First-principles data

1. WOS (Cmmm): revTPSS density of states within about 0.2 eV of the Fermi energy 0.364 states/eV per atom
2. rutile VO2 (P42/mnm), -1% uniaxial strain along [001]: DFT-LDA density of states within about 0.2 eV of the Fermi energy 0.716 states/eV per atom, spin polarization ratio near the Fermi energy 25.86 %, maximum spin magnetic moment on a single atom 0.583 Bohr magnetons
3. ZnGeO3 (R3m): rev-vdW-DF2 density of states within about 0.2 eV of the Fermi energy 0.150 states/eV per atom
4. Co3Ge2S2 (No. 166), +1.2% [0001] uniaxial strain: DFT (PBEsol) density of states within about 0.2 eV of the Fermi energy 0.661 states/eV per atom, spin polarization ratio near the Fermi energy 7.60 %, maximum spin magnetic moment on a single atom 0.077 Bohr magnetons, strain energy per atom 1.315 meV atom⁻¹, axial stress under uniaxial loading (tensile positive) 2.387 GPa